Task: estimate the r2SCAN meta-GGA result for an O atom (neighbours Ga at 1.84 Å (which has 4 O), Ga at 1.87 Å (4 O), Zn at 2.00 Å (4 O); 2.7 Å from the defect) at an O vacancy holding one H (charge -1; as H on metal; the missing O was bonded to 1 In, 1 Ga and 1 Zn; nearest metals Zn at 1.8 Å, In at 2.4 Å, Ga at 2.8 Å, In at 2.9 Å and Zn at 3.0 Å) in reduced-density amorphous InGaZnO4 (ρ = 5.53 g cm⁻³) (remark: not checked against measurements; a learned potential made the glass; metals trap two of the electrons, and in HSE06 such forms are almost never as stable as charge +1; includes a lasting rearrangement of the glass; without the cell's charged background, about 0.2 eV higher per unit of positive charge; with the core hole its sign may differ).
Answer: initial-state O 1s binding-energy shift (relative to its element's mean in the defect-free film) 0.73 eV and initial-state O 1s binding-energy shift (relative to the same atom without the defect) 0.20 eV

Task: estimate the r2SCAN meta-GGA result for an O atom (bonded to 2 In, 1 Ga and 1 Zn; 3.33 Å from the defect) at an O vacancy (charge +2; the missing O was bonded to 1 In, 1 Ga and 2 Zn; nearest metals Zn at 2.6 Å, Zn at 2.9 Å, Ga at 3.1 Å, In at 3.1 Å and In at 3.4 Å) in a-InGaZnO (In:Ga:Zn = 3:1:2) (remark: not checked against measurements; a learned potential made the glass; includes a lasting rearrangement of the glass; without the cell's charged background, about 0.2 eV higher per unit of positive charge; with the core hole its sign may differ).
Answer: initial-state O 1s binding-energy shift (relative to its element's mean in the defect-free film) 0.21 eV and initial-state O 1s binding-energy shift (relative to the same atom without the defect) -0.03 eV